Simulation summary

gaseous NbCl5(PMe3), name: pentachloro(trimethylphosphine)niobium by ωB97X-D3(BJ) => shortest Nb-Cl distance (center to ligand) 2.280 Å, longest Nb-Cl distance (center to ligand) 2.336 Å, Nb-P distance 2.648 Å, smallest Cl-Nb-Cl angle 88 degrees, largest Cl-Nb-Cl angle 164 degrees, smallest Cl-Nb-P angle 78 degrees